PET-OMat-S (machine-learned potential) predicts that Ge2Sc2Te5 in P3m1 (remark: doubtful: it includes the strain energy of another functional's geometry) has a relative energy taking the P-3m1 atomic ordering with 29% unlike-species pairs as zero of -5.715 meV/atom.

PBE predicts that Ge2Au2Te5 in P3m1 (P3m1 order with 43% unlike pairs) (remark: doubtful: it includes the strain energy of another functional's geometry) has a relative energy taking the P-3m1 atomic ordering with 29% unlike-species pairs as zero of 9.291 meV/atom.